DFT results

When AlSb [F-43m] is calculated with PBEsol on HSE06 bands + spin-orbit coupling, the mean mobility of electrons over crystal directions at 300 K is 342.7 cm² V⁻¹ s⁻¹ and the μp at 300 K (isotropic average) is 461.8 cm² V⁻¹ s⁻¹. When AlSb (F-43m) is measured, the electron mobility is 200 cm²/(V s) (cubic, 300 K) and the hole mobility is 420 cm²/(V s) (ZnS type).

We ran PET-OMat-S (machine-learned potential) on Hf2ZrCN2 [P-3m1] and found that its atomic volume is 12 A^3/atom.